First-principles data

## AlInSe₂Te (space group Cm, No. 8), +1.5% uniaxial strain along [100]
PBE+D3(BJ) results
lattice parameter a: 6.929 Å
length of lattice vector b: 3.861 Å
lattice parameter c: 9.594 Å
calculated density: 5.530 g/cm^3
⟨d_NN⟩: 2.623 Å
d_min(Te–first shell): 2.809 Å

## MnLaPO (space group P4/nmm, No. 129), at 4 GPa
hybrid DFT (HSE06) results
total magnetic moment per atom: 0.00 Bohr magnetons per atom

## zirconium disulfide, atomically thin sheet, +1.5% biaxial strain in its plane
DFT (PBEsol) results
electron affinity (EA): 5.26 eV

## PtPdTe4 (space group P21/c), -1.2% uniaxial strain along [001]
DFT (r2SCAN) results
lattice parameter a: 6.708 Å
length of lattice vector b: 6.692 Å
lattice parameter c: 6.563 Å
calculated density: 9.154 g/cm^3
⟨d_NN⟩: 2.726 Å
d_min(Te–first shell): 2.723 Å

## ordered MgGe₀.₅Si₀.₅O₃ (space group R3, No. 146)
DFT (r2SCAN) results
calculated smallest direct gap: 5.778 eV

## GaInMn₃O₆ (space group Cm, No. 8)
PBE+U results
maximum local spin moment: 4.560 Bohr magnetons

## ordered Sc₀.₆In₀.₂Al₀.₂N (space group Imm2, No. 44), +0.75% biaxial strain in the (001) plane
DFT (PBE) results
lattice parameter a: 3.191 Å
length of lattice vector b: 4.556 Å
lattice parameter c: 15.70 Å
calculated density: 5.045 g/cm^3
⟨d_NN⟩: 2.187 Å
d_min(In–first shell): 2.271 Å

## WMoS4 (space group P-6m2), -2.4% uniaxial strain along [11-20]
PET-OMAD-S+D3(BJ) (machine-learned potential) results
average volume per atom: 16.2 Å³/atom

## NbHfN₂ (space group I4₁/amd, No. 141)
MS2 results
calculated band gap: 0.00 eV

## AuYAs₂ (space group P4/nmm, No. 129)
SevenNet-0 (machine-learned potential) results
remark: without LO-TO splitting
highest-frequency Γ mode without LO–TO splitting: 147 cm⁻¹

## ordered Si₂.₅Ge₀.₅P₄ (space group Pm, No. 6), +3% biaxial strain in the (010) plane
DFT (PBE) results
average volume per atom: 21.8 Å³/atom

## Sn₂InCu₃Ag₂ (space group Pm, No. 6), +1% uniaxial strain along [010]
DFT (PBE) results
lattice parameter a: 5.136 Å
length of lattice vector b: 4.440 Å
lattice parameter c: 6.732 Å
calculated density: 8.357 g/cm^3
⟨d_NN⟩: 2.710 Å
d_min(Sn–first shell): 2.728 Å

## WNbSe₄, atomically thin sheet
DFT (PBE) results
work function φ: 5.34 eV

## Hf3Nb4C3N4 (space group Cm), +1% uniaxial strain along [010]
DFT (PBEsol) results
electronic DOS in a window of about ±0.4 eV centered on the Fermi energy: 0.334 states/eV per atom
strain-induced change in total energy: 1.406 meV/atom
uniaxial normal stress (compression negative): 4.250 GPa

## HfZrGe2O8 (space group P2), on the lattice of HfZrTi2O8
DFT (LDA) results
remark: doubtful
harmonic average of the effective mass of holes over crystal directions: 2.977 m_0

## Hf₂SrPbO₆ (space group Fm-3m, No. 225)
DFT (PBEsol) results
m_e*: 0.36 m_0

## indium (space group P6₃/mmc, No. 194), started as P63/mmc
DFT (PBEsol) results
remark: doubtful
electronic DOS in a window of about ±0.2 eV centered on the Fermi energy: 0.456 states/eV per atom
⟨v_F⟩: 10.39 10⁵ m/s

## InSc₂BN₄ (space group R-3m, No. 166)
HSE03 results
calculated band gap: 2.24 eV

## Sr2PtO2S2 (space group Imm2), at 6 GPa
r2SCAN+rVV10 results
calculated band gap: 0.00 eV

## Ti₃Lu₄O₁₂ (space group R-3, No. 148)
PW91 results
harmonic average of the effective mass of holes over crystal directions: 0.936 m_0

## HfMoCN (space group R3m)
PET-MAD-S 1.6 (machine-learned potential) results
lowest zone-centre optic mode frequency (negative when imaginary): 128.1 cm⁻¹

## Al₄In₃As₃Sb₄ (space group R3m, No. 160)
PET-OMAD-S (machine-learned potential) results
bulk elastic modulus: 51 GPa

## CaPbSn2O6 (space group Amm2), at 8 GPa
MACE-MPA-0 (machine-learned potential) results
average volume per atom: 12.9 Å³/atom

## KBC₇ (space group Amm2, No. 38)
DFT (PBEsol) results
calculated band gap: 0.44 eV